Crystal; Symmetry; Case; Method; Remark; Result
Cd₂Zn₃STe₄; R3m; -; r2SCAN+rVV10; -; electron effective mass m* 0.13 mₑ
rock-salt KBr; Fm3̄m; (001) slab, 9.8 Å film; r2SCAN meta-GGA; -; "spectral absorptance of the suspended film at a wavelength of 589 nm 0.000 %; spectral absorptance of the suspended film at a wavelength of 193 nm 2.878 %"
Y2Au3Ga4Al; C222; Li substituting for Ga (site 3 of 3), 1 in 12; vdW-DF-C09; doubtful: it includes the strain energy of another functional's geometry; energy of substitution 0.64 eV
ordered LaP₀.₅As₀.₅; R3̄m; (112̄0) slab, 4.3 Å film; r2SCAN meta-GGA; -; surface energy per unit area 1.01 J/m2
iron cobalt platinum boride Fe₂CoPtB₂; Fmm2; (110) slab, 5.5 Å film; r2SCAN meta-GGA; -; surface energy per unit area 2.16 J/m2
MgNiSi; Pnma; -; MACE-MPA-0 (machine-learned potential); -; frequency of the lowest Γ-point optical mode (negative values denote imaginary frequencies) 104.0 cm^-1
Ti₂PtAl₃ intermetallic; Cmmm; point defect V(Al)× (next to 4 Al, 4 Pt and 4 Ti), 36-atom cell; DFT (PBEsol); -; D(E) averaged from about 0.4 eV below to about 0.4 eV above E_F 0.674 states/eV per atom
ordered PbS₀.₇₅Se₀.₂₅; P2/m; point defect V(S)× (site 1 of 3), 32-atom cell; r2SCAN+rVV10; -; theoretical ε(lowest unoccupied) − ε(highest occupied) 0.194 eV
sodium cadmium arsenide NaCd₄As₃; R3̄m; (112̄0) slab, 4.4 Å film; SOGGA; -; ionization energy 4.41 eV
LaYInGa intermetallic; -; (110) thin film, about 8 Å thick, with Tl for the outermost In; HSE06 hybrid DFT; -; workfunction 3.46 eV
GeBi2Te4; R-3m; S substituting for Te (3-fold site), 1 in 16; r2SCAN+rVV10; -; "a-axis length 4.308 angstrom; unit-cell edge length c 41.91 angstrom; avg. dopant–NN distance (3 neighbors) 2.757 angstrom; ΔV_atom/V_atom -1.391 %"
Rh5Co; P-3m1; -; PET-OMat-S (machine-learned potential); -; frequency of the lowest Γ-point optical mode (negative values denote imaginary frequencies) 70.26 cm^-1
Y₃Ni₂Zn intermetallic; P4/mmm; -; r2SCAN meta-GGA; -; formation enthalpy -0.35 eV per atom
ordered Ga₀.₂Al₀.₈N; I4̄; (100) slab, 7.0 Å film; r2SCAN meta-GGA; -; ionization energy 5.86 eV
Pt2S3Se; P21/m; sheet, 1 layer; r2SCAN+D3(BJ); -; conduction band minimum below the vacuum level 4.53 eV
WMo₃Se₇Te; Pm; point defect V(Mo)× (next to 6 Se), 24-atom cell, from the pure elements; HSE06+D3(BJ); doubtful: it includes the strain energy of another functional's geometry; defect formation energy 5.85 eV
magnesium lanthanum nickel arsenide MgLaNi₂As₂; C2/m; point defect In(Mg), 1 in 4; r2SCAN meta-GGA; -; energy of substitution 1.37 eV
NdBi₂O₄I; P4/mmm; point defect La(Nd), 1 in 4; DFT (PBEsol); -; energy of substitution -0.22 eV
W2Ru2CoPdSi6; Fmm2; -; RPA@r2SCAN; -; formation enthalpy -0.10 eV per atom
trirutile ZnTa₂O₆; -; -; DFT (PBEsol); -; formation enthalpy -2.58 eV per atom
Au₆Ag₅In intermetallic; -; (001) thin film, about 12 Å thick ({110} on the underlying tetragonal axes), with Hg for the outermost Au; WC; doubtful; workfunction 3.94 eV
In5Ga3As8; P3m1; Cd substituting for Ga, 1 in 6; r2SCAN meta-GGA; -; "a-axis length 8.393 angstrom; unit-cell edge length c 6.950 angstrom; avg. dopant–NN distance (4 neighbors) 2.618 angstrom; ΔV_atom/V_atom 1.089 %"
magnesium tin oxide Mg₂SnO₄; Pbam; -; DFT (PBEsol); -; formation enthalpy -2.31 eV per atom
strontium lanthanum indium nitride SrLa₂InN; P4/mmm; -; optB88-vdW; -; D(E) averaged from about 0.4 eV below to about 0.4 eV above E_F 0.618 states/eV per atom